Simulation summary

Br$_{2}$N$_{3}$S$_{2}$V [P-1], $\mathrm{S_{N}}^{0}$ defect (site 2 of 3), 32-atom cell, from the pure elements; HSE06+D3(BJ) (remark: doubtful: it includes the strain energy of another functional's geometry); formation enthalpy: -0.57 eV
PdSiZr [Pnma], $\mathrm{V_{Si}}^{0}$ defect, 24-atom cell, from the pure elements; r2SCAN+SOC (remark: doubtful: it includes the strain energy of another functional's geometry); formation enthalpy: 3.47 eV